First-principles data

formula	symmetry	theory	remark	excess enthalpy over a mechanical mixture of P-4 NaI$_3$O$_8$ and P-4 LiI$_3$O$_8$ [meV per atom]
ordered Na$_{0.5}$Li$_{0.5}$I$_3$O$_8$	P-4, no. 81	PBE0	doubtful: it includes the strain energy of another functional's geometry	5.068